Ga2InAsSb2 (P3m1), (11-20) slab, 6.5 Å film
functional: revPBE+D3
ionisation energy: 4.51 eV

fluorite-type SrF2, (110) slab, 12.0 Å film
functional: LDA
ionisation energy: 6.82 eV
observed: SrF2 (Fm-3m): ionisation energy = 10.96 eV (printed as work function, counted from valence band top)

YLuSe2F2 (R-3m), (11-20) slab, 8.1 Å film
functional: HSE06
ionisation energy: 5.89 eV

PbSbO2Br (I4mm), (100) slab, 3.9 Å film
functional: PBE
ionisation energy: 5.66 eV

Ga2AlN3 (Imm2), (010) surface, 4.7 Å film
functional: PBEsol
ionisation energy: 5.42 eV

Ga3PAs2 (Imm2), (100) surface, 6.0 Å film
functional: revPBE
ionisation energy: 5.00 eV

YScIn2N4 (C2/m), (010) slab, 6.7 Å film
functional: PBEsol
ionisation energy: 4.08 eV

α-Bi, (0001) slab, 3.9 Å film
functional: revPBE
ionisation energy: 4.55 eV